First-principles data

C$_{15}$H$_{11}$NS (#36) by r2SCAN+rVV10 -> average Bader charge of H 0.05 e
LaOSe$_2$V (#12) by DFT (r2SCAN) -> average Bader charge of La 2.00 e, average Bader charge of V 1.51 e, average Bader charge of O -1.33 e, average Bader charge of Se -1.09 e
Hf$_2$MgMo (#123) by DFT (r2SCAN) -> average Bader charge of Mg 1.13 e
C$_{20}$H$_{20}$I$_2$N$_8$ (#2) by r2SCAN+rVV10 -> average Bader charge of H 0.12 e
C$_{15}$H$_{14}$F$_3$N$_3$O$_3$ (#2) by r2SCAN+rVV10 -> average Bader charge of H 0.04 e
Eu$_3$O$_7$Sc$_2$ (#36) by DFT (r2SCAN) -> average Bader charge of Eu 1.92 e, average Bader charge of Sc 2.07 e, average Bader charge of O -1.41 e
Ag$_9$F$_{14}$O$_2$ (#1) by r2SCAN+rVV10 -> average Bader charge of Ag 1.21 e, average Bader charge of O -0.80 e, average Bader charge of F -0.66 e
Sr2Ca (P-3m1) by DFT (r2SCAN) -> average Bader charge of Ca -0.65 e